r²SCAN+U run on Na₂CrCl₄ (space group P2₁/c) finished: B/G ratio = 2.13, longitudinal wave velocity = 4.17 km s⁻¹, vt = 2.24 km s⁻¹, average sound velocity = 2.50 km s⁻¹, Debye temperature TD = 264 K, glass limit of κ_lat = 0.60 W/(m·K)
r2SCAN run on MnNi₄Cu₃ (space group P2/c) finished: Mn-site Vzz = 0.77 ×10²¹ V/m², manganese electric field gradient (EFG) asymmetry parameter = 0.15, magnitude of the Mn quadrupole coupling constant = 6.17 MHz, highest NQR transition frequency for Mn = 1.84 MHz
r2SCAN run on Mg2PdSn2 (space group C2/m) finished: unscreened Drude ħω_p = 4.43 eV, lowest principal unscreened plasma frequency = 3.40 eV, lowest volume plasmon energy Ep = 13.50 eV, αs (opaque sample) = 39 %, fraction of daylight transmitted by a 10-nm-thick film = 19 %, width of the hyperbolic frequency range = 0.00 eV
r2SCAN run on La₃IrPd (space group C2/m) finished: unscreened Drude ħω_p = 2.51 eV, lowest principal unscreened plasma frequency = 2.27 eV, lowest volume plasmon energy Ep = 10.60 eV, plasmonic quality factor −ε1/ε2 at 633 nm = 0.08, αs (opaque sample) = 47 %, fraction of daylight transmitted by a 10-nm-thick film = 37 %
r2SCAN run on Hf₂Mo₃B₄ (space group Pnma) finished: mean Bader basin volume V_Bader of Hf = 12.3 Å³, mean Bader basin volume V_Bader of Mo = 13.7 Å³, mean Bader basin volume V_Bader of B = 10.6 Å³
r2SCAN run on Co₂PdGa₃ (space group P4/mmm) finished: 4p orbital population per Ga atom (occupied states) = 2.3, occupied Ga 4p band centre relative to EF = -4.56 eV
r2SCAN run on Ti₂VCuN (space group P4/mmm) finished: 2p orbital population per N atom (occupied states) = 4.2, occupied N 2p band centre relative to EF = -5.74 eV
r2SCAN run on ScNi₄Rh (space group F4̄3m) finished: color coordinate L* = 82, a* = 0.00, b* (CIELAB color) = 0.00, CIELAB chroma C* = 0.00